Computed values

crystal & symmetry & case & method & energy relative to the P-6m2 ordering with 17% unlike pairs [meV atom⁻¹] \\
\hline
hexagonal ZrHfN₂ & P-6m2 & P-6m2 order with 50% unlike pairs & DFT (PBE) & -1.624 \\